HfSiC2 (P3m1) (+2.25% shear strain between [1-100] and [0001]) was studied in GW (G0W0@PBE), where its computed smallest valence-to-conduction band gap at the same k-point equals 1.600 eV.

AuAlCl4 (C2/m) (at 1 GPa) was studied in HSE06@PBE, where its computed smallest valence-to-conduction band gap at the same k-point equals 3.187 eV.